Simulation summary

Task: estimate the RPBE result for diffusion of the interstitial F along the coincidence interface of tetragonal WSi2(110) with Ti-terminated TiN(111) (4:9 lattice match, 0.2° rotation, strains of 1.2% and 0.4% in TiN) (remark: the same calculation in r2SCAN missed its lab check; an idealized interface).
Answer: segregation energy relative to the same defect in bulk WSi2 (negative = favourable) -4.10 eV

Task: estimate the r2SCAN result for Os migration by the vacancy mechanism in Ti3SiC2 (P63/mmc) (on Si's site, paired with a vacancy of Si) (remark: not checked against measurements; activation energies built on it missed their lab check).
Answer: migration barrier within the (001) plane 0.83 eV and maximum saddle-point energy of the dopant-moving jumps, with the lowest dopant–vacancy pair as zero 0.83 eV

Task: estimate the ωB97M-V/SMD//B3LYP-D4 with no outer waters result for the aqueous conversion of [Hf(C2H5O2)(OH)(H2O)6]²⁺ (dodecahedral, singlet, ligand bound by 1 alcohol O, protonated at alcohol O) to [Hf(C2H5O2)(OH)(H2O)5]²⁺ (pentagonal bipyramidal, singlet, ligand bound by 1 alcohol O, protonated at alcohol O) (balanced by liquid water; ligand, in any protonation state: ethylene glycol) (remark: not checked against measurements).
Answer: standard Gibbs energy change (ΔG°, 25 °C) -7.5 kJ/mol

Task: estimate the one-shot HSE06 on r²SCAN+rVV10 orbitals and geometries result for a free-standing rock-salt (Fm-3m) AlN(110) slab with 10 cation layers (2×2 supercell, 2 H2O adsorbed on each surface per 46 Å² cell) (remark: not checked against measurements; sensitive to the arrangement of H; the k-mesh can miss a band edge).
Answer: average ionization potential of the two surfaces 4.48 eV, mean electron affinity of the two faces 1.12 eV and theoretical energy gap (counting any surface states) 3.36 eV

Q: What does LAK with a full core hole on r²SCAN geometries give for an O atom (neighbours Ga at 1.95 Å (which has 4 O), Ga at 2.00 Å (4 O), In at 2.07 Å (4 O), Zn at 2.11 Å (5 O); 2.44 Å from the defect) at an O vacancy (charge +2; the missing O was bonded to 2 In, 1 Ga and 1 Zn; nearest metals Zn at 2.0 Å, In at 2.4 Å, Ga at 2.6 Å, In at 2.8 Å and Zn at 3.2 Å) in amorphous InGaZnO4 generated with a cooling rate of 3 K/ps (remark: such values missed their lab check; a learned potential made the glass)?
A: The O K-edge absorption onset shift relative to the same atom without the defect is 0.64 eV and the O K-edge NEXAFS centroid shift referenced to the same atom without the defect is -0.04 eV.

Task: estimate the HISS + transition-state theory with a kT/h prefactor result for a regular Al-O bond near the HfO2(100) (orthorhombic)/Al2O3 (amorphous) interface (1.1 Å into the amorphous Al2O3 from interface 1, total charge 0, reaction: Al-O + H2 → Al-H + H-O) (remark: one path at one site in one model; an end point may not be fully relaxed; may include a change elsewhere in the stack; r2SCAN's zero-point terms may not suit the hybrids; not checked against measurements).
Answer: common logarithm of the forward rate coefficient in s⁻¹, with zero-point correction, at 125 °C 4.3, common logarithm of the forward rate coefficient in s⁻¹, with zero-point correction, at 400 °C 8.0, zero-point-corrected log10 of the reverse reaction rate in s⁻¹ at 125 °C 7.5 and zero-point-corrected log10 of the reverse reaction rate in s⁻¹ at 400 °C 9.9

Q: What does ωB97X-D3(BJ) give for the product complex of the gas-phase reaction Hf(MeCp)2(CH3)2 + Si(OH)(CH3)(OSiH3)2 → Hf(OSi(CH3)(OSiH3)2)(MeCp)(CH3)2 + MeCpH (singlet; second reactant: a molecular model of a silanol beside a methyl; surface modeled: a low-k organosilicate; MeCpH: 1-methylcyclopentadiene)?
A: The S − S(separated reactants) at 298 K and 1 bar is -169.7 J/(mol K) and the sum of Hirshfeld charges on the atoms of the first reactant is 0.22 e.

Q: What does LAK on r²SCAN geometries give for a Zn atom (bonded to 4 O; 2.45 Å from the defect) at interstitial H (charge +1; as a hydroxyl; nearest metals Zn at 2.3 Å, Zn at 2.5 Å, In at 2.6 Å, In at 2.8 Å and In at 2.8 Å) in amorphous oxide with a metal composition of In:Ga:Zn = 3:1:1 (remark: such values missed their lab check; a learned potential made the glass; includes a lasting rearrangement of the glass)?
A: The ⁶⁷Zn quadrupole coupling C_Q (eQV_zz/h) is 24.1 MHz.